crystal & space group & case & theory & remark & result \\
\hline
Al$_2$Zn$_4$Ca & I4/mmm & $\mathrm{Tl_{Al}}$ center, 1/8 substitution & optB86b-vdW & - & density of states N(E) averaged over approximately E$_F$ ± 0.4 eV 0.380 states/eV per atom \\
LaHg2 & P6/mmm & (11-20) surface, 7.5 Å film & rev-vdW-DF2 & - & work function φ 3.98 eV \\
MnTl$_2$SiSe$_4$ & I$\bar{4}$2m & - & HSE06 & not the ground state & largest single-site spin moment (m$_{max}$) 4.565 μ_B \\
Cr$_6$MgP$_4$ & P$\bar{6}$m2 & - & r2SCAN & doubtful: it relaxed to a cell whose proportions differ from the given one's by over 8% & density of states N(E) averaged over approximately E$_F$ ± 0.4 eV 0.678 states/eV per atom; electron spin polarization in an energy window around E$_F$ 17.74 %; largest single-site spin moment (m$_{max}$) 2.000 μ_B \\
AgAuMg$_2$ & P4/mmm & $\mathrm{Ca_{Mg}}$ center, 1/16 substitution & r²SCAN+SOC & - & density of states N(E) averaged over approximately E$_F$ ± 0.4 eV 0.284 states/eV per atom \\
RhFe$_4$Zr$_5$(101) slab & P4/mmm & 12.4 Å thick & SevenNet-l3i5 (machine-learned potential) & - & γ$_{surf}$ 1.94 J/m2 \\
Te$_2$As$_2$S & R$\bar{3}$m & two-dimensional (2D) nanosheet, thickness of 2 layers & HSE12s & doubtful & reciprocal of the direction-averaged inverse hole effective mass 0.265 mₑ \\
rutile vanadium dioxide(100) slab & - & 11.3 Å thick & r²SCAN+rVV10 & doubtful: it includes the strain energy of another functional's geometry & γ$_{surf}$ 0.99 J/m2 \\
Zr$_6$C$_5$O & C2/m & - & LDA & doubtful: it includes the strain energy of another functional's geometry & formation energy from the elements -1.33 eV per atom \\
CoFCl & - & neutral Co vacancy in a sheet, 36-atom cell & HSE06 & doubtful & calculated widest gap in the density of states around E$_F$ 0.898 eV \\
AlFeMnW(110) slab & F$\bar{4}$3m & 4.1 Å thick & PBEsol+SOC & - & density of states N(E) averaged over approximately E$_F$ ± 0.2 eV 1.143 states/eV per atom; largest single-site spin moment (m$_{max}$) 1.732 μ_B; magnitude of the largest atomic orbital magnetic moment 0.042 μ_B \\
ZrTaSn2S8 & P2/m & - & LDA & - & density of states N(E) averaged over approximately E$_F$ ± 0.4 eV 0.255 states/eV per atom \\
RuI3 & R-3 & sheet, 5 layers & rVV10 & - & cleavage energy 0.36 J/m2 \\
SnCa$_4$P & P4/mmm & - & PBEsol & without LO-TO splitting & maximum zone-center phonon frequency (no LO-TO splitting) 210 cm⁻¹ \\
strontium zinc oxide(100) slab & Pna2$_1$ & 9.4 Å thick & vdW-DF-cx & - & ionization potential (IP) 3.27 eV \\
SnSi$_5$N$_8$ & F$\bar{4}$3m & - & PET-OMAD-S+D3(BJ) (machine-learned potential) & - & G$_{Hill}$ 186.3 GPa; polycrystalline Young's modulus (Hill) 456.8 GPa; highest phonon frequency at q = 0 for the cell used in the calculation 1045 cm⁻¹; enthalpy of mixing ΔH$_{mix}$ from the Fd$\bar{3}$m end members Si$_3$N$_4$ and Sn$_3$N$_4$ 76.93 meV per atom; VRH Poisson's ratio 0.226; H$_V$ (empirical estimate) 28.14 GPa \\
Ti6MoCu & I4/mmm & (100) surface, 10.7 Å film & HSE06 & - & work function φ 4.07 eV \\
Li$_2$TeF$_6$(10$\bar{1}$1) slab & P$\bar{3}$1m & 9.6 Å thick & LDA & - & ionization potential (IP) 7.51 eV \\
Li2TlAsSe2S2 & Fmm2 & - & r2SCAN & - & mean atomic volume 24.1 Å3/atom \\
Na6CdGe2 & C2/m & neutral Ge vacancy, 36-atom cell & MS-B86bl & - & density of states N(E) averaged over approximately E$_F$ ± 0.4 eV 0.258 states/eV per atom \\
Heusler TiPd2Sn & Fm-3m & (110) surface, 6.8 Å film & r²SCAN+D3(BJ) & - & work function φ 4.44 eV \\
L12-ordered PtFe$_3$ & - & $\mathrm{Ag_{Fe}}$ center, 1/24 substitution & MS1 & doubtful: it includes the strain energy of another functional's geometry & substitutional energy 0.61 eV \\
Ga$_2$In$_2$AsSb$_3$(11$\bar{2}$0) slab & P3m1 & 4.4 Å thick & r2SCAN & - & conduction band minimum below the vacuum level 3.68 eV \\
SrRh6Sn3As & P-6m2 & neutral Rh vacancy (11-fold site), 33-atom cell & HSE06 & - & density of states N(E) averaged over approximately E$_F$ ± 0.4 eV 0.321 states/eV per atom \\